DFT results

AgNi$_2$VS$_4$ (P$\bar{4}$2m, No. 111) by HSE06 (remark: doubtful) -> theoretical band gap 1.30 eV
Ba$_2$CaWO$_6$ (C2/m, No. 12), -2% axial strain in the [001] direction by r²SCAN -> strain energy per atom 3.105 meV/atom, uniaxial normal stress (compression negative) -3.365 GPa
V$_2$W (I4/mmm, No. 139) by r2SCAN+SOC -> volume per atom 14.1 Å³ per atom
InAl2P2Sb (Cm) by HSE06 -> formation energy -0.39 eV/atom